Computed values

compound; space group; case; functional; calculated largest gap near E_F [eV]; calculated HOMO-LUMO energy gap ΔE_HL [eV]
HfSi2N4; Cc; -; RPBE; 1.923; 1.923
Ag2ZnO4; I41/amd; Ga substituting for Zn, 1 in 4; DFT (PBEsol); 0.314; 0.000